Calculated properties

Compound  Symmetry  Theory  Enthalpy of formation [eV per atom]
Ca3 N1 Tl1  #221  PBE  -0.63
Cu1 K3 S2  #167  HSEsol  -1.03
Nb1 Pt3  #59  r²SCAN  -0.72
Co2 Gd1 La1 O6  #31  r²SCAN  -2.54
C6 Zr1  #229  PBE  1.47
FrF  Pm-3m  r2SCAN+U  -2.68
Al2 Ce1 Os3  #164  r²SCAN  -0.20
KLi4Br5  I-4  r²SCAN  -1.75